CH3C(O)NCH2* + O* -> CH3C(O)NCH* + OH* on Ru (10-15) was studied in rev-vdW-DF2, where its C-H bond length in the transition state (breaking bond) equals 1.49 Å, its H-O bond length in the transition state (forming bond) equals 1.18 Å, its TS imaginary mode frequency with a frozen slab (absolute value) equals 1427 cm⁻¹, its Bader charge on the adsorbate in the transition state (net) equals -1.33 e and its zero-point energy correction to the forward activation energy equals -0.15 eV. Within rev-vdW-DF2, the reaction CH3C* + O* → CH2C* + OH* on Cu(111) is found to have a C-H bond length in the transition state (breaking bond) of 1.31 Å, a H-O bond length in the transition state (forming bond) of 1.37 Å, a TS imaginary mode frequency with a frozen slab (absolute value) of 1383 cm⁻¹, a Bader charge on the adsorbate in the transition state (net) of -1.18 e and a zero-point energy correction to the forward activation energy of -0.15 eV.